| Formula | System | Functional | Remark | Change in adsorption energy from the clean surface (positive if weaker) [eV] |
|---|---|---|---|---|
| RuO(cymene) adsorbed on Ru(10-15) precovered with 8.9 O per nm² | 1.69 nm² cell, cymene: p-cymene | r2SCAN+rVV10//rev-vdW-DF2 | the same calculation in rev-vdW-DF2 missed its lab check on clean surfaces; the layer rearranges into a higher form than its reference, and a lower one may exist; a bond is so stretched that an adsorbate may be little more than its pieces; the layer has a lower arrangement that the search missed; the search may have missed a lower arrangement of the layer; it binds differently on the clean surface | 1.45 |